With r²SCAN, we obtain for OsMo17N36 (Cm) a ΔHf of -0.32 eV atom⁻¹. Calculations on SnTe8Se7O32 (P1) with r2SCANh yield a computed energy band gap of 4.15 eV. Calculations on Y3Ni6Ga2 (Im-3m) with r²SCAN yield a volume per atom of 15.7 Å^3/atom. Calculations on the (211) facet of Heusler Co2FeGe (Fm-3m) with r2SCAN+rVV10 yield a work function Φ of 4.36 eV. Calculations on the C interstitial in Nb5Si3 (P6_3/mcm) with r²SCAN yield a binding energy (BE) of one additional C atom of 2.91 eV, a relaxation volume of one C interstitial of 0.0 Å^3 and a difference in total cell magnetic moment (with minus without one interstitial C atom) of 0.00 μ_B. With r²SCAN, we obtain for Zr2Ti3Si4 (P21/c) a ΔHf of -0.96 eV atom⁻¹. Calculations on the (010) facet of Nb2B3 (Cmcm) with the study of adsorption in HSE06+D4 (starting from r2SCAN's structures) yield an adsorption energy of hydrogen from HSE06 with the D4 dispersion correction of -1.05 eV. Calculations on the (212) facet of HfNiRh2 (P4/mmm) with r²SCAN yield a work function Φ of 4.30 eV. Calculations on face-centered cubic Au (face: (1 0 0)) with RPBE (remark: on (100)) yield a potential of zero charge (RPBE) of 0.28 V and an electrochemical double layer capacitance per unit area at the RPBE level of 13.8 μF/cm². Calculations on Ca2CuGe2 (C2/m) with HSE yield a computed energy band gap of 0.00 eV. Calculations on Mn2VSbO6 (P1) with r2SCAN+U yield a volume per atom of 11.5 Å^3/atom. Calculations on the (110) facet of Eu2VO4 (I4/mmm) with r²SCAN yield a surface energy of 1.20 J m⁻². Calculations on CaFeF5 (P21/c) with r2SCAN+U yield a largest local moment of 4.03 μ_B, a saturation magnetic polarisation Js of 0.00 T and an E(lowest non-FM order) − E(FM) of -36 meV per magnetic atom. Calculations on FeTi2O5 (Cmcm) with r2SCAN+U (on a learned potential's structures, which DFT didn't relax again where its forces were small, with any size correction from that potential's own relaxations) (remark: here with no correction for the supercell's size) yield a 3D percolation barrier for vacancy-mediated O migration of 1.12 eV. Calculations on TaMoB (Cmcm) with r²SCAN yield a K0 of 288 GPa. With r2SCANh, we obtain for WSi15C16 (I-43m) a density of 3.93 g/cm³ and a formation energy with respect to competing phases of 134 meV atom⁻¹.